## ordered Hf₀.₅Zr₀.₅O₂ (space group Pc, monoclinic), scandium substitutional on hafnium neighboring a vacant oxygen site (Sc_{Hf}–Vac_{O}), polar orthorhombic phase, Hf and Zr in alternate (001) planes, charge 0, spin 1/2, on the O site with 2 Hf and 1 Zr at a mean 2.11 Å, about C1 symmetry
DD-PBE0 on HSE06 geometries results
net spin on all the Hf atoms: 0.17 electrons
net spin on all the O atoms: 0.35 electrons
net spin on all the Sc atoms: 0.20 electrons
net spin on all the Zr atoms: 0.28 electrons

## monoclinic hafnia, palladium substitutional on hafnium (Pd_{Hf}), charge +1, spin 1/2, about C1 symmetry
r²SCAN on HSE06 geometries results
net spin on all the Hf atoms: -0.03 electrons
net spin on all the O atoms: 0.93 electrons
net spin on all the Pd atoms: 0.10 electrons